Relaxed structures from a DFT study of these cases:
- an N vacancy with added 2 H near the interface of Si3N4 on the polar faces of GaN
- an N vacancy near the interface of Si3N4 on the polar faces of GaN

They can include metastable forms and reference structures, such as a clean host or a free molecule. Learned potentials proposed many of the starting structures, and made any amorphous part.

A periodic cell (Ga75H23N145Si50, net moment 1 μB), relaxed in r2SCAN:
293
Lattice="11.4786 0 0 -0.4415 11.4701 0 -0.2932 -0.2245 23.9293" pbc="T T T"
H 7.25 10.377 0.008
N 10.166 1.231 0.441
N 0.032 6.627 0.541
N 9.183 4.4 0.683
N 6.143 4.964 0.743
N 1.692 0.428 0.84
N 6.996 1.96 0.796
N 3.842 2.706 0.837
N 0.758 3.561 0.833
N 3.034 5.763 0.812
N 2.182 8.855 0.844
N 10.55 9.633 0.783
N 4.307 11.08 0.792
N 8.318 7.343 0.911
N 5.271 8.071 0.87
N 7.428 10.421 1
Ga 8.74 2.497 1.252
Ga 4.742 6.232 1.335
Ga 10.142 7.838 1.347
Ga 9.246 10.976 1.313
Ga 0.409 1.675 1.357
Ga 5.694 3.165 1.406
Ga 2.58 4.078 1.45
Ga 10.95 4.872 1.417
Ga 1.785 7.024 1.354
Ga 0.851 10.18 1.393
Ga 6.529 0.275 1.46
Ga 3.377 0.895 1.461
Ga 7.844 5.556 1.458
Ga 7.021 8.622 1.499
Ga 3.934 9.327 1.51
N 0.362 1.739 3.333
N 8.796 2.509 3.271
N 10.964 4.835 3.338
N 4.798 6.249 3.278
N 1.696 7.087 3.341
N 10.113 7.851 3.31
N 9.239 10.946 3.289
N 6.533 0.194 3.409
N 3.483 0.928 3.41
N 5.654 3.246 3.365
N 2.565 3.984 3.389
N 7.867 5.556 3.38
N 7.037 8.627 3.41
N 0.834 10.118 3.367
N 3.951 9.322 3.451
Ga 5.291 7.991 3.93
Ga 1.686 0.45 3.994
Ga 10.098 1.247 3.99
Ga 7.013 1.996 3.966
Ga 3.9 2.724 4.024
Ga 0.799 3.509 3.994
Ga 9.205 4.275 3.984
Ga 6.089 5.018 4.012
Ga 3.018 5.789 3.951
Ga -0.048 6.604 4.015
Ga 8.356 7.343 4.008
Ga 2.138 8.851 4.031
Ga 10.543 9.652 3.976
Ga 7.474 10.441 3.993
Ga 4.353 11.141 4.084
H 5.321 7.42 5.462
N 7.001 2.005 5.935
N 0.789 3.521 5.949
N 9.195 4.305 5.935
N 2.956 5.773 5.914
N 10.532 9.665 5.937
N 7.522 10.518 5.938
N 1.681 0.471 5.968
N 10.105 1.269 5.953
N 3.889 2.753 5.976
N 6.083 5.032 5.961
N -0.077 6.6 5.962
N 8.319 7.381 5.955
N 2.128 8.889 5.976
N 4.323 11.186 6.021
H 5.472 8.959 6.399
Ga 6.555 0.227 6.601
Ga 3.436 0.985 6.632
Ga 0.38 1.753 6.63
Ga 8.756 2.516 6.586
Ga 5.661 3.249 6.595
Ga 2.55 4.013 6.598
Ga 10.966 4.805 6.589
Ga 7.848 5.58 6.561
Ga 4.688 6.282 6.585
Ga 1.71 7.096 6.595
Ga 10.102 7.896 6.604
Ga 7.1 8.761 6.594
Ga 0.807 10.167 6.63
Ga 9.258 10.967 6.615
Ga 3.865 9.394 6.709
N 8.756 2.513 8.54
N 5.661 3.249 8.548
N 10.988 4.805 8.543
N 7.875 5.582 8.499
N 4.787 6.304 8.539
N 1.713 7.105 8.538
N 7.014 8.646 8.532
N 6.545 0.208 8.566
N 3.438 0.991 8.588
N 0.389 1.744 8.605
N 2.572 4.036 8.559
N 10.107 7.921 8.553
N 3.866 9.398 8.635
N 0.811 10.166 8.602
N 9.218 10.931 8.576
Ga 9.2 4.317 9.127
Ga -0.058 6.614 9.141
Ga 8.337 7.364 9.13
Ga 5.231 8.107 9.131
Ga 10.086 1.249 9.204
Ga 6.991 1.994 9.191
Ga 3.891 2.772 9.225
Ga 0.829 3.531 9.248
Ga 6.127 5.03 9.156
Ga 3.006 5.818 9.203
Ga 7.447 10.423 9.202
Ga 4.314 11.18 9.206
Ga 1.704 0.459 9.298
Ga 2.113 8.872 9.253
Ga 10.541 9.697 9.293
N 8.346 7.387 11.043
N 10.062 1.256 11.143
N 9.196 4.352 11.053
N 6.141 4.997 11.108
N 3.004 5.816 11.147
N -0.061 6.647 11.061
N 5.248 8.059 11.074
N 4.276 11.117 11.137
N 6.992 1.973 11.16
N 3.894 2.772 11.18
N 0.826 3.541 11.245
N 2.137 8.842 11.202
N 7.431 10.408 11.166
N 1.718 0.442 11.283
N 10.552 9.756 11.327
Ga 6.479 0.17 11.727
Ga 8.772 2.577 11.702
Ga 10.957 4.88 11.656
Ga 7.87 5.633 11.721
Ga 4.798 6.264 11.705
Ga 10.092 7.909 11.739
Ga 6.998 8.598 11.706
Ga 3.932 9.294 11.75
Ga 5.668 3.231 11.78
Ga 1.672 7.059 11.827
Ga 3.489 0.983 11.881
Ga 0.349 1.726 11.861
Ga 2.602 4.066 11.929
Ga 9.127 11.013 11.879
Ga 0.926 10.116 12.027
H 0.201 1.532 13.398
H 3.782 1.143 13.464
N 6.104 -0.009 13.555
N 8.944 2.955 13.555
N 10.792 5.204 13.589
N 8.081 5.78 13.637
N 5.012 6.105 13.602
N 9.999 7.824 13.635
N 6.984 8.286 13.596
N 1.403 7.125 13.748
N 4.059 8.682 13.746
N 2.953 4.276 13.802
N 9.026 -0.004 13.939
N 5.581 3.138 13.867
H -0.015 4.538 14.004
N 1.568 9.815 13.968
H 6.553 3.385 14.092
Si 9.149 4.577 14.086
H 4.264 9.62 14.127
Si 8.401 7.423 14.152
Si 5.496 7.612 14.196
Si -0.218 6.838 14.27
H 0.446 2.659 14.45
Si 4.559 4.65 14.357
Si 2.386 8.335 14.486
H 9.324 10.968 14.488
Si 5.59 1.325 14.575
Si 6.96 11.173 14.625
Si 8.832 1.716 14.715
N 0.551 3.398 15.151
N 7.252 1.373 15.283
Si 2.176 3.901 15.268
Si 0.893 10.593 15.26
N 1.517 0.801 15.508
N 10.668 10.638 15.684
N 3.367 2.73 15.848
N 9.204 4.327 15.752
N 4.653 0.447 15.906
N 10.095 1.833 15.912
N 5.694 7.643 15.908
N 8.47 7.856 15.86
N 6.59 10.168 15.931
N -0.386 6.785 16.019
N 4.711 4.824 16.089
Si 10.615 3.456 16.173
N 2.804 8.036 16.174
Si -0.106 0.8 16.285
Si 3.018 1.168 16.281
H 9.047 5.115 16.367
N 1.955 5.248 16.4
Si 7.039 8.581 16.445
Si 9.806 7.58 16.901
Si 4.376 7.919 16.904
N 1.289 10.023 16.902
Si 5.27 10.855 16.921
Si 4.539 3.331 16.981
H 6.423 2.049 17.064
Si 3.45 5.384 17.205
Si 0.503 5.746 17.155
Si -0.364 10.192 17.304
N 4.249 9.568 17.535
N 11.076 4.201 17.614
Si 2.511 9.16 17.607
N 5.695 2.348 17.719
H 6.812 6.037 17.835
N 2.592 1.34 17.929
N 10.304 8.908 17.945
N -0.145 0.31 18.008
N 9.399 6.427 18.089
N 4.066 6.688 18.104
N 6.855 0.109 18.175
N 3.498 3.99 18.199
N 7.087 8.757 18.157
H 2.049 0.598 18.342
H 8.746 2.127 18.649
N 0.608 6.738 18.591
Si 7.927 5.98 18.792
Si 2.672 2.718 18.937
Si 7.373 10.349 18.884
Si 10.063 3.875 19.05
N 9.643 2.195 19.124
Si 5.913 1.26 19.151
N 8.355 4.413 19.327
N 2.11 8.839 19.341
Si 10.362 0.675 19.424
Si 10.569 6.501 19.373
N 8.98 10.661 19.508
Si 10.112 9.286 19.649
Si 6.504 8.113 19.722
Si 4.279 6.264 19.827
Si 1.608 7.256 19.945
N 4.978 -0.081 19.955
N 1.299 3.015 19.965
N 3.814 2.284 20.121
N 10.928 4.965 20.075
N 5.432 4.887 20.165
N 7.501 6.847 20.248
N 2.568 5.847 20.274
N 9.902 7.759 20.32
N 4.897 7.91 20.277
N 6.641 9.741 20.321
N 6.402 2.458 20.366
Si 7.12 4.02 20.428
N 2.144 0.306 20.513
Si 1.125 4.641 20.612
N -0.027 9.878 20.604
Si 1.719 10.051 20.59
Si 3.778 0.726 20.8
Si 4.898 3.353 20.751
Si 4.782 9.723 20.808
N 10.991 0.925 21.137
Si 1.132 1.586 21.056
H -0.386 10.693 21.118
Si 8.697 7.359 21.47
H 0.167 8.222 21.524
N 0.708 7.358 21.565
N 3.139 9.862 21.684
Si 7.264 10.08 21.919
N 8.366 0.273 22.148
N 7.373 4.284 22.164
N 0.772 4.819 22.319
N 8.209 8.733 22.321
N 4.521 3.622 22.409
N 9.549 6.015 22.361
N 5.532 10.133 22.41
H 7.564 0.813 22.497
N 4.08 0.924 22.478
Si 9.805 1.25 22.5
N 1.678 2.291 22.538
N 10.122 3.024 22.517
H 5.505 6.103 22.554
Si -0.16 6.228 22.649
Si 8.973 4.385 22.834
Si 5.799 4.704 22.927
Si 3.432 2.393 23.046
Si 0.381 3.343 23.041
Si 4.053 10.813 22.967
H 10.193 9.394 23.691
H 7.987 7.25 23.827
H 4.999 7.936 23.781
H 1.959 8.641 23.752

A periodic cell (Ga75H23N145Si50, net moment 1 μB), relaxed in r2SCAN:
293
Lattice="11.4786 0 0 -0.4415 11.4701 0 -0.2932 -0.2245 23.9293" pbc="T T T"
N 10.17 1.246 0.432
N 0.048 6.629 0.526
N 9.194 4.402 0.673
N 10.548 9.652 0.746
N 1.692 0.446 0.833
N 6.991 1.986 0.793
N 3.843 2.722 0.838
N 0.771 3.576 0.834
N 6.129 4.991 0.753
N 5.266 8.091 0.835
N 2.167 8.861 0.806
N 4.307 11.106 0.771
N 3.071 5.784 0.856
N 8.328 7.339 0.871
N 7.428 10.456 0.966
Ga 8.74 2.505 1.247
Ga 10.158 7.85 1.293
Ga 9.248 10.989 1.293
Ga 6.521 0.297 1.445
Ga 0.41 1.69 1.356
Ga 5.692 3.189 1.412
Ga 10.955 4.88 1.413
Ga 7.848 5.553 1.43
Ga 4.762 6.287 1.405
Ga 1.795 7.034 1.355
Ga 7.025 8.639 1.419
Ga 0.848 10.193 1.367
Ga 3.377 0.91 1.455
Ga 2.593 4.098 1.466
Ga 3.921 9.344 1.456
N 10.16 7.854 3.246
N 0.359 1.752 3.335
N 8.794 2.503 3.267
N 10.966 4.834 3.333
N 7.873 5.531 3.341
N 1.706 7.088 3.339
N 7.085 8.637 3.313
N 0.817 10.134 3.34
N 9.242 10.956 3.27
N 6.526 0.209 3.392
N 3.476 0.956 3.406
N 5.652 3.279 3.373
N 2.577 4.018 3.411
N 4.823 6.361 3.377
N 3.898 9.379 3.365
Ga 8.413 7.314 3.875
Ga 7.475 10.447 3.927
Ga 1.682 0.456 3.981
Ga 10.095 1.244 3.99
Ga 7.006 2.006 3.962
Ga 3.901 2.741 4.03
Ga 0.807 3.519 3.995
Ga 9.207 4.265 3.977
Ga 6.093 5.061 4.017
Ga 3.045 5.825 3.989
Ga -0.036 6.602 4.003
Ga 2.117 8.866 3.996
Ga 10.536 9.651 3.951
Ga 5.243 8.147 4.061
Ga 4.338 11.151 4.05
N 8.397 7.303 5.816
N 6.986 1.966 5.936
N 9.192 4.264 5.931
Ga 6.81 8.454 5.889
N 2.061 8.872 5.943
N 10.504 9.649 5.916
N 7.412 10.343 5.924
N 1.673 0.457 5.955
N 10.065 1.198 5.957
N 3.893 2.727 5.982
N 0.795 3.506 5.952
N 6.082 5.059 5.962
N 3.026 5.804 5.957
N -0.074 6.575 5.952
N 4.323 11.104 5.998
Ga 7.866 5.577 6.539
Ga 6.541 0.162 6.59
Ga 3.439 0.938 6.619
Ga 0.359 1.723 6.617
Ga 8.745 2.482 6.584
Ga 5.66 3.248 6.588
Ga 2.568 4.013 6.601
Ga 10.961 4.786 6.582
Ga 1.7 7.08 6.587
Ga 10.082 7.877 6.567
Ga 3.869 9.253 6.552
Ga 0.778 10.156 6.611
Ga 9.168 10.872 6.604
Ga 4.766 6.337 6.698
H 6.113 7.488 7.036
H 7.024 8.822 7.839
N 8.748 2.501 8.54
N 5.657 3.244 8.543
N 10.978 4.792 8.539
N 7.866 5.586 8.491
N 1.703 7.085 8.535
N 10.09 7.908 8.531
N 3.896 9.343 8.532
N 6.547 0.197 8.564
N 3.443 0.958 8.575
N 0.381 1.726 8.592
N 2.56 4.009 8.561
N 4.745 6.261 8.644
N 0.804 10.145 8.586
N 9.203 10.916 8.575
N 7.009 8.694 8.838
Ga 9.19 4.308 9.122
Ga -0.069 6.605 9.131
Ga 10.084 1.237 9.195
Ga 6.978 1.989 9.184
Ga 3.888 2.746 9.216
Ga 0.817 3.511 9.239
Ga 6.124 5.014 9.179
Ga 2.97 5.782 9.232
Ga 8.358 7.335 9.17
Ga 5.186 8.066 9.204
Ga 2.127 8.856 9.214
Ga 4.316 11.129 9.17
Ga 1.7 0.439 9.277
Ga 10.534 9.681 9.285
Ga 7.465 10.502 9.31
N 10.057 1.247 11.139
N 9.187 4.345 11.051
N 6.138 4.985 11.13
N -0.069 6.641 11.055
N 8.346 7.372 11.076
N 5.233 8.048 11.127
N 4.276 11.092 11.114
N 6.984 1.967 11.158
N 3.888 2.757 11.172
N 0.818 3.529 11.24
N 2.984 5.798 11.171
N 2.142 8.834 11.177
N 7.433 10.426 11.244
N 1.708 0.428 11.257
N 10.547 9.747 11.325
Ga 6.459 0.176 11.746
Ga 8.767 2.569 11.7
Ga 10.952 4.872 11.651
Ga 7.864 5.619 11.742
Ga 4.782 6.246 11.722
Ga 6.996 8.596 11.727
Ga 5.657 3.217 11.782
Ga 1.663 7.056 11.824
Ga 10.092 7.902 11.751
Ga 3.921 9.29 11.775
Ga 3.478 0.963 11.863
Ga 0.347 1.714 11.852
Ga 2.593 4.046 11.935
Ga 9.14 11.016 11.919
Ga 0.925 10.107 12.006
H 3.718 1.105 13.439
H 0.208 1.515 13.39
N 6.095 0.009 13.572
N 8.946 2.949 13.556
N 10.793 5.199 13.587
N 5.009 6.1 13.614
N 9.998 7.82 13.645
N 6.984 8.279 13.611
N 8.08 5.771 13.655
N 1.4 7.125 13.747
N 2.954 4.267 13.806
N 4.056 8.683 13.761
N 5.579 3.13 13.877
N 9.033 -0.004 13.958
H -0.012 4.534 14
N 1.566 9.812 13.96
H 6.553 3.383 14.088
Si 9.153 4.569 14.092
Si 8.401 7.416 14.162
Si 5.494 7.607 14.205
H 4.258 9.617 14.151
Si -0.217 6.834 14.273
Si 4.558 4.645 14.365
H 0.451 2.656 14.454
Si 2.381 8.333 14.49
H 9.327 10.97 14.517
Si 5.609 1.338 14.605
Si 6.961 11.176 14.631
Si 8.841 1.717 14.724
N 0.555 3.397 15.153
N 7.264 1.376 15.299
Si 2.179 3.899 15.272
Si 0.897 10.596 15.252
N 1.524 0.803 15.507
N 10.672 10.643 15.68
N 9.21 4.321 15.758
N 4.66 0.457 15.918
N 10.104 1.834 15.918
N 3.373 2.732 15.854
N 5.695 7.643 15.915
N 8.472 7.855 15.866
N 6.59 10.169 15.933
N -0.383 6.783 16.02
N 4.715 4.827 16.094
Si 10.622 3.456 16.18
N 2.803 8.036 16.178
Si -0.096 0.802 16.287
Si 3.023 1.171 16.285
H 9.048 5.11 16.369
N 1.958 5.25 16.398
Si 7.04 8.582 16.446
Si 9.81 7.58 16.903
Si 4.376 7.922 16.908
N 1.293 10.026 16.895
Si 5.274 10.858 16.928
Si 4.543 3.337 16.988
H 6.435 2.065 17.073
Si 3.452 5.389 17.206
Si 0.508 5.747 17.156
Si -0.359 10.193 17.3
N 4.25 9.572 17.535
N 11.084 4.204 17.618
Si 2.512 9.164 17.606
N 5.703 2.36 17.725
H 6.819 6.037 17.835
N 2.591 1.346 17.93
N 10.31 8.911 17.942
N -0.137 0.31 18.007
N 9.405 6.427 18.091
N 4.068 6.692 18.106
N 6.861 0.116 18.176
N 3.498 3.997 18.201
N 7.091 8.761 18.156
H 2.044 0.607 18.344
N 0.615 6.742 18.589
H 8.751 2.133 18.653
Si 7.934 5.983 18.795
Si 2.674 2.725 18.936
Si 7.379 10.355 18.881
N 9.65 2.199 19.122
Si 10.07 3.879 19.055
Si 5.92 1.27 19.154
N 8.363 4.418 19.336
N 2.112 8.846 19.338
Si 10.369 0.679 19.422
Si 10.577 6.504 19.372
N 8.986 10.665 19.504
Si 10.119 9.291 19.646
Si 6.509 8.119 19.721
Si 4.284 6.27 19.827
N 4.981 -0.071 19.949
Si 1.614 7.263 19.943
N 1.303 3.021 19.965
N 3.821 2.294 20.115
N 10.938 4.971 20.076
N 5.437 4.894 20.164
N 7.507 6.854 20.246
N 2.574 5.854 20.273
N 9.912 7.764 20.315
N 4.902 7.917 20.276
N 6.645 9.749 20.315
N 6.408 2.466 20.373
Si 7.123 4.03 20.437
N 2.148 0.315 20.508
Si 1.135 4.647 20.611
N -0.021 9.884 20.603
Si 1.724 10.06 20.587
Si 3.781 0.737 20.793
Si 4.902 3.362 20.753
Si 4.787 9.734 20.802
N 10.997 0.931 21.135
Si 1.136 1.593 21.056
H -0.381 10.699 21.117
Si 8.705 7.368 21.463
H 0.174 8.229 21.52
N 0.716 7.365 21.559
N 3.145 9.875 21.677
Si 7.271 10.089 21.91
N 8.372 0.285 22.134
N 7.37 4.3 22.172
N 0.788 4.826 22.318
N 8.22 8.746 22.308
N 4.518 3.638 22.408
N 9.558 6.022 22.353
N 5.538 10.15 22.399
H 7.565 0.833 22.458
N 4.086 0.943 22.468
Si 9.811 1.262 22.495
N 1.682 2.298 22.537
N 10.132 3.035 22.508
H 5.503 6.121 22.548
Si -0.149 6.233 22.641
Si 8.98 4.393 22.828
Si 5.788 4.724 22.935
Si 3.434 2.407 23.046
Si 0.39 3.352 23.041
Si 4.06 10.833 22.954
H 4.967 7.898 23.743
H 1.921 8.626 23.713
H 10.187 9.426 23.654
H 8.005 7.212 23.785
H 6.953 10.251 23.905

A periodic cell (Ga75H23N145Si50, net moment 1 μB), relaxed in r2SCAN:
293
Lattice="11.4786 0 0 -0.4415 11.4701 0 -0.2932 -0.2245 23.9293" pbc="T T T"
N 10.191 1.247 0.439
N 0.057 6.631 0.539
N 9.19 4.406 0.688
N 6.992 1.991 0.81
N 0.772 3.578 0.834
N 6.14 4.993 0.771
N 8.388 7.311 0.845
N 10.58 9.645 0.795
N 4.318 11.07 0.814
N 1.712 0.435 0.85
N 3.847 2.71 0.85
N 3.08 5.785 0.859
N 5.321 8.096 0.865
N 2.226 8.859 0.88
N 7.504 10.553 0.901
Ga 7.138 8.705 1.186
Ga 8.743 2.508 1.254
Ga 0.433 1.692 1.357
Ga 5.693 3.191 1.423
Ga 10.957 4.879 1.42
Ga 4.773 6.288 1.425
Ga 1.804 7.03 1.373
Ga 10.182 7.846 1.353
Ga 0.885 10.185 1.401
Ga 9.316 11.013 1.357
Ga 6.532 0.297 1.457
Ga 3.395 0.895 1.478
Ga 2.596 4.093 1.456
Ga 7.853 5.567 1.469
Ga 3.985 9.311 1.575
N 7.331 8.76 3.115
N 0.373 1.749 3.333
N 8.796 2.522 3.276
N 10.958 4.838 3.341
N 10.153 7.862 3.307
N 9.294 10.994 3.308
N 6.536 0.2 3.402
N 3.495 0.928 3.426
N 5.65 3.271 3.383
N 2.551 3.964 3.395
N 7.86 5.583 3.385
N 4.759 6.276 3.378
N 1.692 7.085 3.361
H 6.385 8.522 3.374
N 0.83 10.137 3.371
N 3.926 9.315 3.506
Ga 1.692 0.46 4.004
Ga 10.114 1.283 4.008
Ga 7.008 2.011 3.966
Ga 3.9 2.724 4.038
Ga 0.788 3.508 4.004
Ga 9.195 4.291 3.988
Ga 6.082 5.051 4.031
Ga 2.967 5.745 3.986
Ga -0.05 6.601 4.026
Ga 8.389 7.371 3.975
Ga 10.552 9.663 3.989
Ga 7.529 10.502 3.958
Ga 2.088 8.865 4.057
Ga 4.361 11.131 4.096
Ga 4.769 7.857 4.54
H 6.226 8.315 5.037
N 6.982 2.019 5.936
N 9.175 4.306 5.937
N 8.33 7.393 5.931
N 10.524 9.668 5.944
N 7.491 10.5 5.914
N 1.676 0.467 5.976
N 10.085 1.262 5.965
N 3.88 2.738 5.988
N 0.762 3.503 5.958
N 6.062 5.089 5.973
N 2.894 5.731 5.953
N -0.104 6.592 5.968
N 2.099 8.883 6.005
N 4.337 11.142 6.027
Ga 7.002 8.735 6.545
Ga 6.551 0.228 6.597
Ga 3.438 0.955 6.636
Ga 0.364 1.738 6.642
Ga 8.74 2.52 6.59
Ga 5.643 3.275 6.597
Ga 2.522 3.98 6.624
Ga 10.948 4.798 6.596
Ga 7.845 5.605 6.552
Ga 4.637 6.333 6.565
Ga 1.668 7.085 6.605
Ga 10.084 7.9 6.603
Ga 0.799 10.164 6.645
Ga 9.229 10.95 6.612
Ga 3.928 9.308 6.669
N 8.739 2.513 8.542
N 5.644 3.255 8.546
N 10.969 4.799 8.549
N 7.858 5.588 8.492
N 4.75 6.313 8.517
N 1.689 7.097 8.546
N 6.984 8.645 8.505
N 6.532 0.21 8.561
N 3.428 0.977 8.59
N 0.372 1.736 8.613
N 2.551 4.019 8.578
N 10.091 7.92 8.553
N 3.855 9.371 8.604
N 0.794 10.164 8.613
N 9.199 10.926 8.572
Ga 9.178 4.318 9.127
Ga 6.102 5.043 9.137
Ga -0.08 6.609 9.145
Ga 8.317 7.37 9.118
Ga 5.216 8.099 9.132
Ga 10.066 1.243 9.204
Ga 6.973 1.996 9.189
Ga 3.879 2.76 9.228
Ga 2.983 5.809 9.202
Ga 2.1 8.865 9.243
Ga 7.428 10.417 9.191
Ga 4.303 11.157 9.187
Ga 1.692 0.454 9.304
Ga 0.807 3.522 9.259
Ga 10.524 9.694 9.294
N 8.328 7.388 11.034
N 10.045 1.252 11.143
N 9.176 4.351 11.052
N 6.121 5 11.094
N 2.988 5.809 11.147
N -0.079 6.643 11.064
N 5.233 8.052 11.073
N 4.262 11.105 11.123
N 6.975 1.971 11.157
N 3.88 2.765 11.182
N 2.124 8.838 11.197
N 7.414 10.403 11.157
N 1.704 0.438 11.287
N 0.807 3.535 11.254
N 10.536 9.753 11.327
Ga 6.462 0.165 11.72
Ga 8.755 2.574 11.7
Ga 10.938 4.876 11.658
Ga 7.85 5.634 11.713
Ga 4.78 6.26 11.706
Ga 10.074 7.906 11.736
Ga 6.982 8.596 11.705
Ga 3.917 9.288 11.747
Ga 5.653 3.232 11.774
Ga 1.657 7.055 11.823
Ga 3.479 0.974 11.877
Ga 0.331 1.719 11.867
Ga 2.587 4.06 11.931
Ga 9.11 11.009 11.876
Ga 0.912 10.111 12.024
H 0.18 1.521 13.402
N 6.092 -0.013 13.55
H 3.777 1.132 13.46
N 8.93 2.952 13.553
N 10.777 5.201 13.589
N 8.066 5.778 13.631
N 5 6.101 13.602
N 9.984 7.821 13.634
N 6.971 8.284 13.594
N 1.389 7.123 13.745
N 4.046 8.678 13.744
N 2.941 4.271 13.804
N 9.013 -0.008 13.936
N 5.57 3.136 13.863
H -0.03 4.536 14.004
N 1.556 9.812 13.967
H 6.542 3.381 14.087
Si 9.133 4.574 14.084
H 4.251 9.616 14.124
Si 8.387 7.42 14.15
Si 5.483 7.609 14.196
Si -0.231 6.835 14.268
H 0.434 2.657 14.45
Si 4.548 4.645 14.357
Si 2.373 8.332 14.485
H 9.312 10.965 14.484
Si 5.576 1.321 14.57
Si 6.947 11.169 14.622
Si 8.819 1.713 14.713
N 0.54 3.396 15.151
N 7.239 1.369 15.279
Si 2.165 3.896 15.27
Si 0.883 10.594 15.259
N 1.508 0.801 15.511
N 10.658 10.639 15.681
N 9.191 4.326 15.751
N 4.644 0.445 15.907
N 10.083 1.832 15.911
N 3.358 2.727 15.852
N 5.683 7.641 15.907
N 8.458 7.852 15.859
N 6.58 10.166 15.931
N -0.396 6.782 16.017
N 4.703 4.82 16.09
Si 10.601 3.455 16.172
N 2.793 8.034 16.174
Si -0.116 0.8 16.285
Si 3.01 1.165 16.284
H 9.035 5.115 16.364
N 1.946 5.244 16.402
Si 7.027 8.579 16.445
Si 9.796 7.577 16.899
Si 4.365 7.916 16.904
N 1.279 10.022 16.9
Si 5.261 10.854 16.922
Si 4.532 3.327 16.983
H 6.414 2.044 17.071
Si 3.441 5.379 17.207
Si 0.493 5.743 17.153
Si -0.374 10.191 17.302
N 4.239 9.566 17.535
N 11.064 4.199 17.613
Si 2.501 9.159 17.605
N 5.687 2.346 17.726
H 6.804 6.03 17.835
N 2.592 1.335 17.935
N 10.295 8.906 17.941
N -0.153 0.31 18.007
N 9.39 6.424 18.089
N 4.059 6.684 18.103
N 6.844 0.106 18.18
N 3.492 3.986 18.203
N 7.076 8.755 18.157
H 2.046 0.593 18.348
N 0.601 6.738 18.588
H 8.738 2.125 18.652
Si 7.92 5.977 18.793
Si 2.672 2.713 18.944
Si 7.363 10.347 18.889
N 9.634 2.193 19.128
Si 10.056 3.873 19.053
Si 5.904 1.259 19.158
N 8.349 4.412 19.336
N 2.102 8.839 19.34
Si 10.355 0.673 19.424
Si 10.563 6.499 19.371
N 8.972 10.659 19.502
Si 10.103 9.286 19.644
Si 6.492 8.11 19.721
Si 4.271 6.259 19.827
Si 1.602 7.256 19.941
N 4.97 -0.083 19.964
N 1.296 3.012 19.968
N 3.811 2.282 20.135
N 10.925 4.964 20.074
N 5.424 4.883 20.171
N 7.493 6.846 20.246
N 2.56 5.845 20.27
N 9.897 7.759 20.316
N 4.886 7.904 20.278
N 6.63 9.736 20.324
N 6.401 2.455 20.38
Si 7.112 4.025 20.44
N 2.139 0.305 20.52
Si 1.122 4.64 20.609
N -0.037 9.879 20.599
Si 1.709 10.049 20.592
Si 3.772 0.721 20.814
Si 4.894 3.351 20.767
Si 4.766 9.718 20.811
N 10.985 0.925 21.14
Si 1.128 1.586 21.061
H -0.396 10.693 21.114
Si 8.692 7.36 21.462
H 0.162 8.223 21.52
N 0.705 7.36 21.559
N 3.123 9.856 21.69
Si 7.236 10.055 21.933
N 8.357 0.264 22.143
N 7.365 4.294 22.178
H 7.536 0.858 22.311
N 0.776 4.821 22.318
N 8.199 8.724 22.325
N 4.521 3.619 22.426
N 9.553 6.016 22.358
N 5.512 10.116 22.41
N 4.075 0.914 22.494
Si 9.803 1.251 22.505
N 1.676 2.289 22.544
N 10.12 3.028 22.516
H 5.49 6.108 22.56
Si -0.154 6.232 22.648
Si 8.973 4.386 22.837
Si 0.383 3.347 23.043
Si 5.788 4.715 22.951
Si 4.043 10.797 22.983
Si 3.432 2.388 23.06
H 10.212 9.417 23.704
H 8.171 7.042 23.763
H 4.917 7.907 23.778
H 2.015 8.647 23.788
H 7.224 10.66 23.874
